Simulation summary

r²SCAN+rVV10 predicts that Heusler Co₂NbAl has a crystal density of 7.61 g/cm³, a decomposition energy ΔEd (compound minus competing phases) of -123 meV atom⁻¹, an E_coh of 5.58 eV/atom and a DOS at EF of 0.20 per eV per atom.